Computed values

Task: estimate the DFT-PBE result for a 2D form of HfTiS6.
Answer: hole mass (harmonic mean over directions) 0.440 m_e

Task: estimate the PET-OMat-S (machine-learned potential) result for HfZr3O8 [P-4m2, No. 115].
Answer: volume 11.5 Å³/atom

Task: estimate the DFT-PBEsol result for CoNi2Cu [P3m1].
Answer: volume 10.6 Å³/atom

Task: estimate the WC result for SnSiO4 [C222_1, No. 20] (remark: doubtful: it includes the strain energy of another functional's geometry).
Answer: formation energy -2.05 eV/atom